Calculated properties

According to r2SCAN, tetragonal Sc2InGa2 (P4/mbm, #127) (remark: metallic, and in good metals electrons carry most of the heat) has a Pugh's ratio B/G of 1.54, a speed of longitudinal sound waves of 5.21 km/s, a speed of sound (transverse waves) of 3.07 km/s, an average acoustic velocity of 3.41 km/s, a θ_D of 375 K and a lower limit of lattice thermal conductivity of 0.86 W/(m K).
According to r2SCAN, Nb10Ge6C (P-31m) (remark: metallic, and in good metals electrons carry most of the heat) has a Pugh's ratio B/G of 1.80, a speed of longitudinal sound waves of 6.37 km/s, a speed of sound (transverse waves) of 3.60 km/s, an average acoustic velocity of 4.00 km/s, a θ_D of 473 K and a lower limit of lattice thermal conductivity of 1.2 W/(m K).